According to PBE+D3, a 2D form of Sb2Se2Te (180°-twisted bilayer, Se-on-Sb stacking) (remark: doubtful) has an ionization energy of 4.41 eV.
According to r²SCAN, a 2D form of Bi2Se2Te has an ionization energy of 6.16 eV.
According to GGA-PBE, a 2D form of SrPbPI (remark: doubtful) has an ionization energy of 6.18 eV.
At the vdW-DF-C09 level, a sheet of BiSbSe3 (two layers, parallel, Se over a deeper Se) (remark: doubtful) shows an ionization energy of 5.41 eV.
At the optB86b-vdW level, a 2D form of HfSe2 (bilayer, one layer rotated by 180°, Se directly above Se) shows an ionization energy of 6.27 eV.
At the PBE+D3 level, a 2D form of SnSe2 (bilayer, one layer rotated by 180°, Se directly above Se) shows an ionization energy of 5.76 eV.
According to MS2, a 2D form of GaS (180°-twisted bilayer, S-on-Ga stacking) has an ionization energy of 6.18 eV.
According to rev-vdW-DF2, a 2D form of GeC (bilayer, 0° twist, C atop C) has an ionization energy of 4.87 eV.
According to PBE+D3(BJ), a sheet of PtTe2 (two layers, turned 180°, Te over Te) has an ionization energy of 4.54 eV.
According to HSE06@PBE, a 2D form of WSeTe (2L, parallel, top-layer Te over bottom-layer Se) (remark: doubtful) has an ionization energy of 5.46 eV.
According to PBE+D3(BJ), a 2D form of SnS2 (180°-twisted bilayer, S-on-Sn stacking) has an ionization energy of 6.74 eV.
At the HSE06@PBE level, a sheet of Bi2Te3 (two layers, parallel, Te over Bi) shows an ionization energy of 5.14 eV.